When AgInIrMg (space group F4̄3m) is calculated with DFT-PBEsol (remark: without LO-TO splitting), the highest Γ-point phonon frequency is 257 cm-1. When AsClSe (space group P2₁/m) is calculated with HSE06+D3(BJ) (remark: without LO-TO splitting), the highest Γ-point phonon frequency is 288 cm-1.